| compound | space group | system | method | remark | result |
|---|---|---|---|---|---|
| AlGaInSb3 | Cm | - | AM05 | doubtful: it includes the strain energy of another functional's geometry | energy of mixing from Ga2AlSb3 and In2AlSb3 in the Cm structure 4.464 meV/atom |
| SnHg2GeAsP3 | P1 | - | HSE06 | - | hole mass (harmonic mean over directions) 0.076 m_e; energy of mixing from Hg2SnGeP4 and Hg2SnGeAs4 in the I-4 structure 3.276 meV/atom |
| BVO4 | I-4 | - | PET-OMat-S (machine-learned potential) | without LO-TO splitting | top optical phonon 1031 cm-1 |
| GaPd8 | I4/mmm | - | r2SCAN | - | energy of formation -0.24 eV/atom |
| orthorhombic CuGeO3 | - | -1.5% uniaxial strain along [010] | LDA+U | not the ground state | net moment 0.20 μB/atom |
| ZnMgCsBO3Br2 | R3 | - | PBE0 | without LO-TO splitting | top optical phonon 1272 cm-1 |
| La2O2Te | P-3m1 | - | HISS | doubtful | mean electron mass 0.69 m_e |
| MgCa2O3 | P-3m1 | - | PBEsol | - | static permittivity 14.5 |
| Al2Sc | P6/mmm | - | HSE03 | - | lowest optical phonon at the zone centre (negative if imaginary) 147.1 cm⁻¹ |
| YGe3 | Pm-3m | - | HSE06 | - | density of states within about 0.2 eV of the Fermi level 0.394 states/eV per atom; shear modulus (Hill average) 33.97 GPa; Young's modulus (Hill average) 88.76 GPa; elastic constant C11 107.3 GPa; elastic constant C12 61.05 GPa; elastic constant C44 43.95 GPa |
| Al2GaZnMg | I4mm | - | PBEsol | - | bulk modulus 70 GPa |
| KB2NbO6 | R-3 | - | PBEsol | doubtful | mean electron mass 1.13 m_e |